{"compound": "Li2CuFeRh4O9", "space_group": "No. 187", "method": "r2SCAN+U, by a search for non-collinear orders", "net moment with spins free to turn [μB per formula unit]": 0.00}
{"compound": "CaMnIrO6", "space_group": "No. 163", "method": "r2SCAN, by a search for non-collinear orders", "net moment with spins free to turn [μB per formula unit]": 0.00}
{"compound": "Nb2V4O9", "space_group": "No. 144", "method": "r2SCAN, by a search for non-collinear orders", "net moment with spins free to turn [μB per formula unit]": 0.00}
{"compound": "MnHfN2", "space_group": "No. 33", "method": "r2SCAN, by a search for non-collinear orders", "net moment with spins free to turn [μB per formula unit]": 0.00}
{"compound": "h-FeScO3", "method": "r2SCAN+U, by a search for non-collinear orders", "net moment with spins free to turn [μB per formula unit]": 0.00}
{"compound": "Fe3IrO6", "space_group": "No. 206", "method": "r2SCAN, by a search for non-collinear orders", "net moment with spins free to turn [μB per formula unit]": 0.00}
{"compound": "Fe7Te2I10", "space_group": "C2/m", "method": "r2SCAN+U+rVV10, by a search for non-collinear orders", "net moment with spins free to turn [μB per formula unit]": 0.00}
{"compound": "LaFe3O6", "space_group": "Iba2", "method": "r2SCAN, by a search for non-collinear orders", "net moment with spins free to turn [μB per formula unit]": 0.54}
{"compound": "Fe2MoO6", "space_group": "No. 160", "method": "r2SCAN, by a search for non-collinear orders", "net moment with spins free to turn [μB per formula unit]": 0.00}
{"compound": "Mn2AlGe", "space_group": "P4/mmm", "method": "r2SCAN, by a search for non-collinear orders", "net moment with spins free to turn [μB per formula unit]": 0.00}
{"compound": "Fe3CrC2O4F12", "space_group": "No. 8", "method": "r2SCAN+rVV10, by a search for non-collinear orders", "net moment with spins free to turn [μB per formula unit]": 1.37}
{"compound": "FeOBr", "space_group": "No. 29", "method": "r2SCAN+U+rVV10, by a search for non-collinear orders", "net moment with spins free to turn [μB per formula unit]": 0.00}
{"compound": "Zn2FeScO5", "space_group": "No. 164", "method": "r2SCAN+U, by a search for non-collinear orders", "net moment with spins free to turn [μB per formula unit]": 0.00}
{"compound": "Mn2Pd", "space_group": "Cmcm", "method": "r2SCAN, by a search for non-collinear orders", "net moment with spins free to turn [μB per formula unit]": 0.00}
{"compound": "BaMn3S4", "space_group": "No. 152", "method": "r2SCAN, by a search for non-collinear orders", "net moment with spins free to turn [μB per formula unit]": 0.83}
{"compound": "MnFe6Sc4GaO18", "space_group": "No. 14", "method": "r2SCAN+U+rVV10, by a search for non-collinear orders", "net moment with spins free to turn [μB per formula unit]": 2.96}